compound & case & theory & remark & mean ICOHP for I-Au pairs where the added I binds to 2 Au [eV] & ICOBI-derived mean bond order of I–Au bonds formed by added I having 2 Au in the first coordination shell \\
\hline
I/Au(100) with 5.9 I atoms nm⁻² adsorbed on the originally clean surface & periodic surface cell, 1.34 nm² in area & r2SCAN+rVV10 & from a provisional projection & -1.57 & 0.31 \\